Computed values

Formula, Symmetry, Case, Functional, Remark, Result, lab value
BaGeO6Os, P312, shear strain of +1.2% between the [1-100] and [11-20] directions, DFT (PBEsol), -, E_strained − E_unstrained 0.314 meV/atom; shear stress component 0.591 GPa, -
F7GaRbSc, Immm, -, hybrid DFT (HSE06), -, calculated bandgap 7.78 eV, -
Ga2Ir2Pb, P63/mmc, -, DFT (PBEsol), -, elastic constant C33 208.5 GPa; elastic constant C44 67.04 GPa; ν (Hill average) 0.381; vL (polycrystal) 3.702 km s⁻¹; vt (polycrystal) 1.625 km s⁻¹; elastic Debye temperature θD 206.9 K, -
BiIn4S3, I4/mmm, -, HISS, -, electronic density of states near the Fermi level (within about 0.2 eV) 0.296 states/eV per atom, -
At2Sn, P63mc, -, mBJ+SOC, -, effective mass of electrons 0.19 m_0, -
O4TiV, I41md, -, DFT (r2SCAN), -, V/N 10.2 Å³ per atom, -
Ag2CoSc3, P4/mmm, (001) plane strained biaxially by +0.75%, PET-OMat-S (machine-learned potential), -, V/N 18.7 Å³ per atom, -
ordered Hg0.375Mg0.625S0.875Se0.125, P3m1, -, PET-MAD-S 1.6 (machine-learned potential), -, bulk elastic modulus 55 GPa, -
zinc diphosphide, R3m, (11-20) plane strained biaxially by -1%, DFT (r2SCAN), -, lattice parameter c 14.77 Å; density ρ 4.491 g/cm3; mean nearest-neighbour distance 2.408 Å; shortest Zn–neighbor distance in the first coordination shell 2.580 Å; longest Zn–neighbour distance in the first coordination sphere 2.677 Å; strain along the (11-20) plane normal 0.867 %, "unstrained ZnP2 (β, monoclinic, P21/c): density 3.55 g/cm³"
AlCoCu, I4mm, -, DFT (r2SCAN), -, V/N 11.6 Å³ per atom, -
zinc sulfide, P63mc, (0001) plane strained biaxially by +1%, HSE06@PBE, -, calculated minimum direct band gap 3.190 eV, "unstrained ZnS (sphalerite, F-43m): band gap 3.6 eV (at Γ)"
Hf2NbS3Te3, P3m1, "biaxially strained by -3% in the (0001) plane, cell otherwise fixed", DFT-LDA, -, calculated bandgap 0.00 eV, -
C4Cl3CoGeO4, R3, -, rVV10, -, V/N 19.0 Å³ per atom, -
AlLaO5Ti, C2/c, -, DFT (r2SCAN), -, onset energy of strong light absorption (abs. coeff. 10/μm) 4.822 eV; spectral reflectance at 589 nm 12.56 %; refractive index at 589 nm 2.098; imaginary part of the refractive index at 589 nm 0.000; refractive index at 193 nm 2.484; imaginary part of the refractive index at 193 nm 0.930, -
C9H11ClN2O, P-1, 2 GPa, HSE06+D3, -, calculated bandgap 3.57 eV, -
ordered LiAlSe0.5S1.5, P1, -, SCAN, -, calculated bandgap 3.82 eV, -
ordered Na0.5Li0.5VSe1.5S0.5, C2/m, (001) plane strained biaxially by +1.5%, DFT (r2SCAN), -, effective mass of electrons 0.89 m_0, -
CuFeO3SSr2, P4/nmm, -, DFT (r2SCAN), -, total magnetic moment per atom 0.59 Bohr magnetons per atom, -
Li6PO5Br, F-43m, -, hybrid DFT (HSE06), -, calculated minimum direct band gap 7.047 eV, -
ordered Mg0.25Cd0.25Hg0.5S, R3m, -, DFT (PBEsol), -, elastic constant C33 91.35 GPa; elastic constant C44 14.61 GPa; ν (Hill average) 0.372; vL (polycrystal) 3.818 km s⁻¹; vt (polycrystal) 1.724 km s⁻¹; elastic Debye temperature θD 199.0 K, -
AgScSe2, P3m1, -, DFT (r2SCAN), -, hole eff. mass (directional harmonic avg.) 0.359 m_0, -
Sc5SiTe4, I4/m, (001) plane strained biaxially by +4.5%, hybrid DFT (HSE06), -, electronic density of states near the Fermi level (within about 0.2 eV) 0.529 states/eV per atom; E_strained − E_unstrained 35.19 meV/atom; avg. in-plane stress (+ = tension) 4.369 GPa, -
C6N6Na2Pt, P-31m, "biaxially strained by +1.5% in the (0001) plane, cell otherwise fixed", hybrid DFT (HSE06), doubtful, hole eff. mass (directional harmonic avg.) 3.926 m_0, -
Ca2MgNZn, P4/mmm, -, SOGGA, -, V/N 20.0 Å³ per atom, -